Task: estimate the r²SCAN result for an O atom (neighbours Ga at 1.85 Å (which has 4 O), Zn at 1.96 Å (3 O), Zn at 1.99 Å (5 O); 2.73 Å from the defect) at an O vacancy (charge +1; the missing O was bonded to 1 In, 1 Ga and 1 Zn; nearest metals In at 1.8 Å, Ga at 2.2 Å, Zn at 2.2 Å, Zn at 2.8 Å and Ga at 3.0 Å) in a-InGaZnO<sub>4</sub> model prepared by cooling at 3 K/ps (remark: not checked against measurements; a learned potential made the glass; it may ionize in a larger cell; this form is never the stable one in HSE06).
Answer: ¹⁷O isotropic hyperfine coupling constant -80.0 MHz, ¹⁷O hyperfine coupling A<sub>xx</sub> (smallest-magnitude principal value) -72.0 MHz, oxygen-17 principal hyperfine parameter A of intermediate magnitude -73.0 MHz and ¹⁷O HFC tensor principal value of greatest magnitude -96.0 MHz